DFT results

With DFT-PBEsol, we obtain for SrPd2Si2 [P4/nmm] (wavelength: 633, thickness: 10) a volume-normalized absorption cross-section of a small spherical particle in water, averaged over λ = 400–700 nm of 35.9 μm² per μm³, a volume-normalized absorption cross-section of a small spherical particle in water, averaged over λ = 700–1350 nm of 4.1 μm² per μm³ and a mean interband contribution to Im ε between 800 and 2500 nm of 40.5. Calculations on Ba2GeRu2 [Immm, No. 71] (wavelength: 633, thickness: 10) with DFT-PBEsol yield a volume-normalized absorption cross-section of a small spherical particle in water, averaged over λ = 400–700 nm of 15.2 μm² per μm³, a volume-normalized absorption cross-section of a small spherical particle in water, averaged over λ = 700–1350 nm of 4.3 μm² per μm³ and a mean interband contribution to Im ε between 800 and 2500 nm of 35.1. Calculations on Ni2ScZr3 [Fmm2, No. 42] (wavelength: 633, thickness: 10) with DFT-PBEsol yield a volume-normalized absorption cross-section of a small spherical particle in water, averaged over λ = 400–700 nm of 14.6 μm² per μm³, a volume-normalized absorption cross-section of a small spherical particle in water, averaged over λ = 700–1350 nm of 3.6 μm² per μm³ and a mean interband contribution to Im ε between 800 and 2500 nm of 63.7. With DFT-PBEsol, we obtain for CaNi2Zn2 [I4/mmm, No. 139] (wavelength: 633, thickness: 10) a volume-normalized absorption cross-section of a small spherical particle in water, averaged over λ = 400–700 nm of 16.9 μm² per μm³, a volume-normalized absorption cross-section of a small spherical particle in water, averaged over λ = 700–1350 nm of 4.6 μm² per μm³ and a mean interband contribution to Im ε between 800 and 2500 nm of 32.4.